PBEsol0 run on CaBi2S4 (I422) finished: calculated band gap = 1.53 eV
DFT-HSE06 run on K3In2Br5 (I4/mmm), biaxially strained by -1.2% in the (100) plane finished: calculated band gap = 2.28 eV
PBEsol+D3(BJ) run on SiH2Br2 (C2/c), at p = 4 GPa finished: calculated band gap = 3.82 eV
DFT-HSE06 run on Sr2MgO2I2 (C2/m) finished: calculated band gap = 4.76 eV
optB86b-vdW run on TiZnCd2 (P4/mmm), fixed TiZnIn2 cell finished: calculated band gap = 0.00 eV
DFT-r2SCAN run on Pb2H3I (P-3m1) finished: calculated band gap = 0.00 eV
HSE06+D3 run on C6H12N2O8 (P-1), at 6 GPa finished: calculated band gap = 5.26 eV
DFT-HSE06 run on CsMg4PAs2 (P4/mmm) finished: calculated band gap = 1.97 eV
DFT-PBEsol run on Y3Se2 (R-3m) finished: calculated band gap = 0.00 eV
PBE0 run on Al4GeSb2Se (I-42m) finished: calculated band gap = 1.97 eV
SCAN run on T′-La2CuO4 (I4/mmm), +3.6% [100]/[001] shear strain finished: calculated band gap = 0.00 eV
HSEsol run on VReSe4 (Cm), at 4 GPa finished: calculated band gap = 0.00 eV